Computed values

Compound	Symmetry	Case	Theory	Remark	Result
acetic-acid-assisted hydrolysis of the Si-O bond in SiF3-OSiH3, a cluster model of SiO2, in aqueous solution	-	3 additional explicit H₂O, etchant at 1 mol L⁻¹, associative reaction path	B3LYP-D4/C-PCM	this method missed its lab check	Gibbs free energy increase at 25 °C between the two points that define the ωB97M-V barrier 34.7 kJ/mol
Si-Ge bond breaking by HF(aq) in SiGe modeled as a Si(GeH3)(OH)2-GeH3 cluster	-	no further explicit waters, etchant at 1 mol/L, an alternative to the lowest path found, dissociative path	LC-ωPBE-D3(BJ)/SMD//B3LYP-D4	this method missed its lab check; ωB97M-V's barriers for Ge and SiGe are far above those from measured etch rates	ΔG‡ at 25 °C (maximum rise in G from the reactants or any prior minimum) 170.7 kJ/mol
β-Si3N4(0001) with 6.0 NH2/nm² and 6.0 NH/nm²	-	band of the twist of NH2 bonded to Hf and Si (mixed with the wag of NH2 bonded to Hf and Si; the higher in wavenumber of 2 such; one mode per cell) at the reacting site before the step N-HfCl2(NH2)* + NH3 → N-HfCl(NH2)2* + HCl (earlier: HfCl4 binds at N-H and loses Cl as HCl, then NH3 replaces the grafted group's Cl with NH2, releasing HCl), supercell cross-section 1.5 nm²	r2SCAN+rVV10	not checked against measurements	IR intensity per cell from the dynamic dipole normal to the surface 22 km/mol
Ru-Al compound Ru2Al3	#139	chromium diffusion by exchange with a vacancy, occupying the Al lattice site, associated with a missing Al atom	RPBE on r2SCAN geometries	not checked against measurements	solute–vacancy binding energy (positive = attractive) 0.20 eV
amorphous ZrF4	-	reaction Zr(NMe2)* + F* + HNMe2(g) → Zr(NMe2)2* + HF(g) at a top Zr atom (originally bonded to 6 F), 1.39 nm^2 surface supercell	rev-vdW-DF2//r2SCAN+rVV10	not checked against measurements; a state may be metastable; one site of one small amorphous model	energy change on ligand uptake 1.14 eV
amorphous In-Ga-Zn oxide (In:Ga:Zn = 2:1:3)	-	O atom (bonded to 2 In and 2 Zn at 1.97 to 2.22 Å), defect-free, quenched sample 4	HSE06 on r2SCAN geometries	such values missed their lab check; a learned potential made the glass	C_Q(¹⁷O) -2.23 MHz
initially bare Al(110), then modified (added O: 8.9 per nm²)	-	recoil ejection of O from the surface, kick along the outward normal to the O atom, which has 2 O-Al bonds to the surface and is outermost, 0.90 nm² cell at 0 K	r2SCAN+rVV10 on r2SCAN geometries	the same calculation in r2SCAN missed its lab check on differences between elements' cohesive energies	ΔE for removal of neutral O to infinity (all atoms frozen) 8.72 eV
ZnTe	F-43m	interstitial H, charge -1	PBEsol	rough, as an atom is too loosely held to be harmonic	H–Zn stretching force constant for the nearest Zn atom 3.8 eV/Å²; H–Zn stretching force constant for the 2nd nearest Zn atom 3.2 eV/Å²; H–Zn stretching force constant for the 3rd to 4th nearest Zn atoms -0.1 eV/Å²; H–Te stretching force constant for the nearest Te atom 0.3 eV/Å²; radial force constant k_r between H and each of the 2nd to 3rd closest neighbouring Te atoms 0.9 eV/Å²; k_stretch(H–Te) for the 4th–5th nearest Te 0.9 eV/Å²
amorphous In-Ga-O with In:Ga = 1:1	-	In atom (bonded to 7 O at 2.08 to 2.38 Å), defect-free, melt-quenched sample 8	HSE06 on r2SCAN geometries	such values missed their lab check, which had only other elements; a learned potential made the glass	C_Q (e²qQ/h) of ¹¹⁵In -168 MHz
amorphous InGaZnO4 with 6.9 OH/nm²	-	band of the Ga-O stretch of OH bonded to Ga (one mode per cell) at the reacting site before the step O-H* + O-SiH2(NHtBu)* → (O)2SiH2* + tBuNH2 (earlier: SiH2(NHtBu)2 binds at O-H and loses NHtBu as tBuNH2), supercell cross-section 1.2 nm²	rev-vdW-DF2	such values missed their lab check in r2SCAN+rVV10; one small patch, and a learned potential made the glass	harmonic frequency 586 cm^-1
zinc-blende GaSb	F-43m	Br on Sb's site	r2SCAN+rVV10	-	number of unpaired electrons per defect of charge +2 0.0; number of unpaired electrons per defect of charge +1 1; number of unpaired electrons per defect of charge 0 0.0; μ_Br in the PAW sphere at defect charge state q = +1 0.06 Bohr magnetons
rutile TiO2	-	fluorine–fluorine complex (F_O–F_O), charge +1, spin 1/2, about C1 symmetry, nucleus: Ti with 6 O at 2.01 to 2.04 Å, with the most spin	PBEsol on HSE06 geometries	hardly checked against measurements for such a metal; this charge is never the stable one; the orbital term is left out, and may be large	dipolar hyperfine constant T for ⁴⁷Ti (A∥ = a_iso + 2T) 6.28 MHz